DFT results

PBEsol run on Sc5RuPd4 (space group P4/mmm, #123), neutral Pd vacancy (site 2 of 2), 40 atoms per supercell finished: density of states N(E) averaged over approximately EF ± 0.4 eV = 0.634 states/eV per atom
r²SCAN+D3(BJ)-ATM run on Ti4InN2S (space group P-6m2, #187), Tl substitutional on In, substituted fraction x = 1/4 finished: density of states N(E) averaged over approximately EF ± 0.4 eV = 0.482 states/eV per atom
MS-B86bl run on VSe (vanadium monoselenide) (space group Pnma, #62) finished: density of states N(E) averaged over approximately EF ± 0.4 eV = 0.753 states/eV per atom
r²SCAN+SOC run on TiCr2 (space group Fd-3m), V substituting for Ti, 1 in 8 finished: density of states N(E) averaged over approximately EF ± 0.4 eV = 0.573 states/eV per atom
HSE06 run on A15 V3Sn (space group Pm-3n, #223), Ti substitutional on Sn, Ti doping level: 25% finished: density of states N(E) averaged over approximately EF ± 0.4 eV = 0.895 states/eV per atom
BEEF-vdW run on Cs2AgPbCl6 (space group I4/mmm, #139), neutral Pb vacancy, 40 atoms per supercell finished: density of states N(E) averaged over approximately EF ± 0.4 eV = 0.192 states/eV per atom
PBEsol run on RuIrO4 (space group I4_1md, #109) finished: density of states N(E) averaged over approximately EF ± 0.4 eV = 0.484 states/eV per atom
MS-B86bl run on Au3In3Sb (space group R-3, #148) finished: density of states N(E) averaged over approximately EF ± 0.4 eV = 0.364 states/eV per atom
r2SCAN run on CrCo2Ga Heusler alloy, Si substitutional on Ga, substituted fraction x = 1/8 (remark: doubtful: the average over energy may be far from the value at the Fermi level itself, and can even change the other way) finished: density of states N(E) averaged over approximately EF ± 0.4 eV = 0.728 states/eV per atom
r2SCAN run on RuIr2Si2 (space group P-3m1, #164), Pd substitutional on Ir, substituted fraction x = 1/12 finished: density of states N(E) averaged over approximately EF ± 0.4 eV = 0.484 states/eV per atom
r²SCAN+SOC run on YAl4Sn (space group F-43m, #216) finished: density of states N(E) averaged over approximately EF ± 0.4 eV = 0.544 states/eV per atom
HSE06 run on Hf6CoP2 (space group P31m, #157), Ti substitutional on Hf (11-fold site), substituted fraction x = 1/36 finished: density of states N(E) averaged over approximately EF ± 0.4 eV = 0.473 states/eV per atom
r2SCAN run on Nb3VTe8, two-dimensional (2D) nanosheet (remark: not the ground state) finished: density of states N(E) averaged over approximately EF ± 0.4 eV = 0.414 states/eV per atom, spin polarization around the Fermi energy = 12.29 %, maximum spin magnetic moment on a single atom = 2.116 μB
vdW-DF2 run on ZrTaMo14 (space group Cmmm) finished: density of states N(E) averaged over approximately EF ± 0.4 eV = 0.593 states/eV per atom
HSE06 run on Pd5HgSe (space group P4/mmm, #123), I substitutional on Se, substituted fraction x = 1/4 finished: density of states N(E) averaged over approximately EF ± 0.4 eV = 0.249 states/eV per atom
r2SCAN run on Hf5Si3 (space group P6_3/mcm, #193), Mg substitutional on Hf (15-fold site), substituted fraction x = 1/20 finished: density of states N(E) averaged over approximately EF ± 0.4 eV = 0.444 states/eV per atom
SOGGA run on Sr3Cu4As4 (space group P-3m1, #164), neutral Sr vacancy (site 2 of 2), 33 atoms per supercell finished: density of states N(E) averaged over approximately EF ± 0.4 eV = 0.411 states/eV per atom
r2SCAN run on LaPdCuZn (space group R3m, #160) finished: density of states N(E) averaged over approximately EF ± 0.4 eV = 0.571 states/eV per atom
r2SCAN run on A15 trimolybdenum silicide, In substitutional on Si, substituted fraction x = 1/8 finished: density of states N(E) averaged over approximately EF ± 0.4 eV = 0.470 states/eV per atom
HSE06 run on CuAl2-type Ta2Ni, Pd substitutional on Ni, substituted fraction x = 1/8 finished: density of states N(E) averaged over approximately EF ± 0.4 eV = 0.669 states/eV per atom
OFR2 run on Ir3Cu4Al3 (space group P-1, #2), Ag substitutional on Cu (next to 4 Al, 4 Cu and 3 Ir), substituted fraction x = 1/12 finished: density of states N(E) averaged over approximately EF ± 0.4 eV = 0.440 states/eV per atom
HSE06 run on PtCu6Zn (space group P4/mmm, #123), neutral Pt on the Cu site (site 1 of 2), 32 atoms per supercell finished: density of states N(E) averaged over approximately EF ± 0.4 eV = 0.216 states/eV per atom
TM run on Hf3In4 (space group P4/mbm, #127) finished: density of states N(E) averaged over approximately EF ± 0.4 eV = 0.678 states/eV per atom
HSE06 run on Y5SnSe4 (space group I4/m), Te substituting for Se, 1 in 12 finished: density of states N(E) averaged over approximately EF ± 0.4 eV = 0.359 states/eV per atom
HSE06 run on Mo2PtC (space group P-3m1, #164) finished: density of states N(E) averaged over approximately EF ± 0.4 eV = 0.527 states/eV per atom
r2SCAN run on Ti6CN3 (space group P21/m) finished: density of states N(E) averaged over approximately EF ± 0.4 eV = 0.439 states/eV per atom
rMS-RPBEl run on BaAg2Sb2 (space group Cmme, #67), Ca substitutional on Ba, substituted fraction x = 1/6 finished: density of states N(E) averaged over approximately EF ± 0.4 eV = 0.289 states/eV per atom
PBEsol run on La14AlSn (space group P4/mmm), neutral La vacancy (site 2 of 5), 32-atom cell finished: density of states N(E) averaged over approximately EF ± 0.4 eV = 1.363 states/eV per atom
r2SCAN run on Al5S8 (space group F-43m, #216), P substitutional on S (3-fold site), substituted fraction x = 1/32 finished: density of states N(E) averaged over approximately EF ± 0.4 eV = 0.231 states/eV per atom
HSE06 run on RhZnSn (space group F-43m, #216), Ni substitutional on Zn, substituted fraction x = 1/8 finished: density of states N(E) averaged over approximately EF ± 0.4 eV = 0.416 states/eV per atom
r²SCAN+SOC run on Mg4PdBi (space group C2/c, #15) finished: density of states N(E) averaged over approximately EF ± 0.4 eV = 0.310 states/eV per atom
HSEsol run on La6RhCo (space group R-3, #148) finished: density of states N(E) averaged over approximately EF ± 0.4 eV = 0.877 states/eV per atom